Task: estimate the DFT (r2SCAN) result for tetragonal MgIn2Al in I-4m2.
Answer: plasma frequency 9.24 eV, rms Fermi velocity 13.7 ×10⁵ m/s, resistivity times mean free path 8.18 ×10⁻¹⁶ Ω m², lowest plasma frequency 9.13 eV, highest plasma frequency 9.46 eV and resistivity times mean free path along best axis 7.99 ×10⁻¹⁶ Ω m²